First-principles data

| formula | space group | case | method | work function Φ [eV] | lab value |
|---|---|---|---|---|---|
| cubic Co | Fm-3m | (111) surface, film 4.1 angstroms in thickness | DFT (PBE) | 4.97 | Co (fcc, Fm-3m): work function = 5 eV |